formula  space group  case  theory  remark  result
rhombohedral In2ZnGeO6  R3, No. 146  Cd substituting for In (site 1 of 2), substituted fraction x = 1/8  DSH  doubtful: the run may have ended in a false, metastable or unconverged electronic or spin state  calculated max. energy gap near EF 2.869 eV; calculated HOMO-LUMO energy gap ΔEHL 0.000 eV; maximum local spin moment 0.187 μ_B
Ru3Ir2NiAl2  P4/mmm  -  PBEsol  -  volume per atom 13.1 Å³ per atom
tetragonal PdMgSrGe2  I-4m2, No. 119  -  HSE12s  -  calculated band gap 0.00 eV
monoclinic Bi5S7  C2/m, No. 12  neutral vacant S site (site 4 of 4), Bi-rich environment, 36 atoms per supercell  PBEsol  doubtful  defect formation energy 0.44 eV